{"formula": "aqueous [TiOCl₂(OH)(H₂O)₂]⁻ + H⁺ + e⁻ → [TiCl₂(OH)₂(H₂O)₂]⁻", "xc": "ωB97M-V/SMD//B3LYP-D4 with 12 explicit outer waters", "remark": "the method's mean absolute error on like measurements is 0.19 V", "standard reduction potential vs. SHE [V]": 0.02}
{"formula": "aqueous [TeO₂(OH)₄]²⁻ + 2 H⁺ + 2 e⁻ → [TeO₃]²⁻ + 3 H₂O", "xc": "PBE0-D3(BJ)/SMD//B3LYP-D4 with no outer waters", "remark": "the same calculation in ωB97M-V/SMD missed its lab check; the method's mean absolute error on like measurements is 0.38 V", "standard reduction potential vs. SHE [V]": 0.97}
{"formula": "electrode half-reaction [WF₄(OH)(H₂O)] + H⁺ + e⁻ = [WF₄(H₂O)₂] in water", "xc": "ωB97M-V/C-PCM//B3LYP-D4 with no outer waters", "remark": "the same calculation in ωB97M-V/SMD missed its lab check", "standard reduction potential vs. SHE [V]": -0.30}
{"formula": "electrode reaction [WOCl(OH)₂(H₂O)₂](aq) + e⁻ → [WCl(OH)₄(H₂O)]⁻(aq)", "xc": "r2SCAN-D4/SMD//B3LYP-D4 with no outer waters and a literature proton hydration energy", "remark": "the same calculation in ωB97M-V/SMD missed its lab check; the method's mean absolute error on like measurements is 0.26 V", "standard reduction potential vs. SHE [V]": -1.27}
{"formula": "the aqueous half-reaction [GeF3(OH)2]⁻ + 2 H⁺ + 2 e⁻ ⇌ [GeF3]⁻ + 2 H2O", "xc": "r2SCAN-D4/SMD//B3LYP-D4 with 12 explicit outer waters", "remark": "the method's mean absolute error on like measurements is 0.30 V", "standard reduction potential vs. SHE [V]": -0.25}
{"formula": "the aqueous half-reaction [VF5(OH)]⁻ + e⁻ ⇌ [VF5(OH)]²⁻", "xc": "ωB97M-V/SMD//B3LYP-D4 with no outer waters and a literature proton hydration energy", "remark": "this method missed its lab check; the method's mean absolute error on like measurements is 0.49 V", "standard reduction potential vs. SHE [V]": 1.77}
{"formula": "electrode reaction [TiOCl₂(H₂O)₃](aq) + e⁻ → [TiCl₂(OH)₂(H₂O)₂]⁻(aq)", "xc": "PBE0-D3(BJ)/SMD//B3LYP-D4 with no outer waters and a literature proton hydration energy", "remark": "the same calculation in ωB97M-V/SMD missed its lab check; the method's mean absolute error on like measurements is 0.38 V; a structure keeps a stray imaginary mode", "standard reduction potential vs. SHE [V]": -0.44}
{"formula": "reduction of neutral [TiCl₃(OH)(H₂O)₂] to its monoanion [TiCl₃(OH)(H₂O)₂]⁻ in water", "xc": "ωB97M-V/C-PCM//B3LYP-D4 with no outer waters and a literature proton hydration energy", "remark": "the same calculation in ωB97M-V/SMD missed its lab check", "standard reduction potential vs. SHE [V]": 0.58}
{"formula": "half-reaction [NiF₄(H₂O)₂]⁻(aq) + e⁻ ⇌ [NiF₄(H₂O)₂]²⁻(aq)", "xc": "PBE0-D3(BJ)/SMD//B3LYP-D4 with no outer waters and a literature proton hydration energy", "remark": "the same calculation in ωB97M-V/SMD missed its lab check; the method's mean absolute error on like measurements is 0.38 V; a species may have a lower form", "standard reduction potential vs. SHE [V]": 1.35}
{"formula": "half-reaction [TiCl₅(H₂O)]⁻(aq) + e⁻ ⇌ [TiCl₅(H₂O)]²⁻(aq)", "xc": "LC-ωPBE-D3(BJ)/SMD//B3LYP-D4 with no outer waters and a literature proton hydration energy", "remark": "the same calculation in ωB97M-V/SMD missed its lab check; the method's mean absolute error on like measurements is 0.44 V", "standard reduction potential vs. SHE [V]": 0.42}
{"formula": "electrode reaction [Cu(HO₂)(H₂O₂)(O₂)(H₂O)](aq) + e⁻ → [Cu(HO₂)₃(H₂O)]⁻(aq)", "case": "ligand, in any protonation state: peroxide", "xc": "PBE0-D3(BJ)/SMD//B3LYP-D4 with no outer waters and a literature proton hydration energy", "remark": "the same calculation in ωB97M-V/SMD missed its lab check; the method's mean absolute error on like measurements is 0.38 V; a ligand is largely a radical, so the oxidation state is only formal", "standard reduction potential vs. SHE [V]": 0.33}
{"formula": "[SbOF₄(OH)]²⁻ + 2 H⁺ + 2 e⁻ ⇌ [SbF₄(OH)]²⁻ + H₂O couple in water", "xc": "ωB97M-V/C-PCM//B3LYP-D4 with no outer waters", "remark": "the same calculation in ωB97M-V/SMD missed its lab check", "standard reduction potential vs. SHE [V]": 0.65}
{"formula": "aqueous reduction [Cu(C₄H₅NO₄)(H₂O)₂] + e⁻ → [Cu(C₄H₅NO₄)(H₂O)]⁻ + H₂O", "case": "ligand, in any protonation state: L-aspartate", "xc": "r2SCAN-D4/SMD//B3LYP-D4 with no outer waters and a literature proton hydration energy", "remark": "the same calculation in ωB97M-V/SMD missed its lab check; the method's mean absolute error on like measurements is 0.26 V", "standard reduction potential vs. SHE [V]": -0.21}
{"formula": "aqueous reduction [MoOCl₂(OH)₃]²⁻ + H⁺ + e⁻ → [MoCl₂(OH)₄]²⁻", "xc": "PBE0-D3(BJ)/SMD//B3LYP-D4 with 12 explicit outer waters", "remark": "the method's mean absolute error on like measurements is 0.19 V", "standard reduction potential vs. SHE [V]": -0.09}
{"formula": "couple [WOF₃(OH)(H₂O)]⁻(aq)/[WF₃(OH)₃]²⁻(aq)", "xc": "PBE0-D3(BJ)/SMD//B3LYP-D4 with no outer waters and a literature proton hydration energy", "remark": "the same calculation in ωB97M-V/SMD missed its lab check; the method's mean absolute error on like measurements is 0.38 V", "standard reduction potential vs. SHE [V]": -1.63}